DFT results

compound & space group & method & remark & result & experiment \\
\hline
As1 Te5 Zr4 & No. 12 & r2SCAN+rVV10 & - & resistivity times mean free path along worst axis 137 ×10⁻¹⁶ Ω m² & - \\
Au2 Cl1 Cs6 I2 & No. 12 & r2SCAN+rVV10 & - & formation energy -1.12 eV/atom & - \\
Mn3 Nb2 Sc1 & No. 123 & DFT (r2SCAN) & - & quadrupole coupling size (Nb) 31.5 MHz; highest NQR line (Nb) 5.25 MHz & - \\
As2 Hf2 Ni1 & No. 194 & DFT (r2SCAN) & - & reflectance (450 nm) 45 %; reflectance (550 nm) 57 %; reflectance (633 nm) 55 %; reflectance (650 nm) 54 % & - \\
Cu1 Hf2 In1 & No. 139 & DFT (r2SCAN) & - & formation energy -0.20 eV/atom & - \\
Dy2Te5O13 & P-1 & r2SCAN+rVV10 & 4f levels left out & gap slope with pressure -25.7 meV/GPa; calculated gap slope with log volume 1.19 eV; calculated least direct gap slope with log volume -0.16 eV; hydrostatic bulk modulus 46.4 GPa & - \\
AcMg2TaN4 & Pmn21 & DFT (r2SCAN) & - & volume 15.4 Å³/atom & - \\
Sc1 Tc2 U1 & No. 123 & DFT (r2SCAN) & - & states at the Fermi level per eV per atom of its element (U 6d) 0.19; states at the Fermi level per eV per atom of its element (U 5f) 1.65; states at the Fermi level per eV per atom of its element (Sc 3d) 0.36; states at the Fermi level per eV per atom of its element (Tc 4d) 0.36 & - \\
Bi2 O6 Ru1 & No. 12 & DFT (r2SCAN) & - & elastic constant (C44) 61.5 GPa; elastic constant (C55) 32.2 GPa; elastic constant (C66) 70.4 GPa; elastic constant (C15) -0.3 GPa; elastic constant (C25) -0.8 GPa; elastic constant (C35) -5.9 GPa & - \\
Ca2 Ga4 Mg3 & No. 64 & DFT (r2SCAN) & - & colour CIELAB (L*) 85; colour CIELAB (a*) 1; colour CIELAB (b*) 1; colour CIELAB (C*) 2 & - \\
C2 S1 V4 Zn1 & No. 187 & DFT (r2SCAN) & - & mean interband ε2 from 800 to 2500 nm 40 & - \\
Gd1 Rb1 S4 Si1 & No. 62 & r2SCAN+rVV10 & - & energy above hull 8 meV/atom; cohesive energy 4.83 eV/atom; density 3.75 g/cm³ & Gd1 Rb1 S4 Si1 (orthorhombic): density = 3.696 g/cm³ (single crystal, calculated from X-ray cell) \\
BaEr2Se4 & Pnma & r2SCAN+rVV10 & - & electron mass (along b) 0.26 m_e; electron mass (along c) 0.59 m_e; electron mass (along a) 1.0 m_e & - \\
Co3 Na4 O8 Pa1 & No. 12 & r2SCAN+U shifted to the HSE06 gap & - & calculated onset above band gap 0.05 eV; onset of direct absorption at 10 per μm 2.95 eV; direct absorption at 589 nm 0.00 per μm; efficiency of an ideal solar cell 0.5 μm thick by direct absorption 15.6 % & - \\
Ba1 Rh2 Sn1 & No. 59 & DFT (r2SCAN) & - & states at the Fermi level per eV per atom of its element (Ba 5d) 0.25; states at the Fermi level per eV per atom of its element (Rh 4d) 0.70; states at the Fermi level per eV per atom of its element (Sn 5s) 0.029; states at the Fermi level per eV per atom of its element (Sn 5p) 0.57 & - \\
Cl1 Cs1 O24 Se8 V4 & No. 79 & hybrid DFT (HSE06) & - & calculated band gap 3.33 eV & - \\